- AlGe$_{2}$Ho$_{2}$ (Immm): r²SCAN E$_{f}$ -0.81 eV atom⁻¹